Computed values

| Formula | Space group | Case | Functional | Remark | Result |
|---|---|---|---|---|---|
| Hg2Na | - | (10-10) surface slab, film thickness ~14 Å | GGA-PBE | - | density of states within about 0.2 eV of the Fermi level 0.391 states/eV per atom |
| RuAsN(100) slab | Pmn21, #31 | slab thickness = 4.2 Å | r²SCAN | doubtful | density of states within about 0.2 eV of the Fermi level 0.228 states/eV per atom |
| marcasite FeTe2 | Pnnm | (010) surface, 12.3 Å film | RPBE | doubtful | density of states within about 0.2 eV of the Fermi level 0.664 states/eV per atom |
| CuAl | - | (100) surface slab, roughly 9 Å in thickness, outermost Al sites occupied by Ni | GGA-PBE | - | density of states within about 0.2 eV of the Fermi level 0.511 states/eV per atom |
| CoTaSb(110) slab | F-43m, #216 | slab thickness = 4.2 Å | GGA-PBE | - | density of states within about 0.2 eV of the Fermi level 0.655 states/eV per atom; spin polarisation near the Fermi level 6.81 %; largest spin moment on one atom 0.393 μB |
| Ti2SiGe3(100) slab | C2, #5 | slab thickness = 4.3 Å | r²SCAN | - | density of states within about 0.2 eV of the Fermi level 0.712 states/eV per atom |
| L12 Pt3Pd(111) slab | - | slab thickness = 4.6 Å | GGA-PBEsol | - | density of states within about 0.2 eV of the Fermi level 2.178 states/eV per atom |
| AlCuCo(110) slab | F-43m, #216 | slab thickness = 5.8 Å | r²SCAN | - | density of states within about 0.2 eV of the Fermi level 0.547 states/eV per atom; spin polarisation near the Fermi level -41.49 %; largest spin moment on one atom 1.792 μB |